First-principles data

Crystal & Space group & System & Method & Remark & Harmonic average of the effective mass of holes over crystal directions [m_e] \\
\hline
GeH$_3$Cl & No. 36 & at the lattice parameters of SiH$_3$Cl & TASK & doubtful & 1.768 \\
C$_2$H$_9$N$_4$O$_4$P & No. 9 & at 3 GPa & rVV10 & doubtful & 4.109 \\
Ca$_3$Ga$_3$Si$_2$SbO$_{14}$ & No. 150 & ε$_{biax}$ = -1.5% in the (0001) plane & DFT (PBEsol) & doubtful & 5.561 \\
LaInHgTe$_3$ & No. 63 & - & DFT (PBEsol) & - & 0.284 \\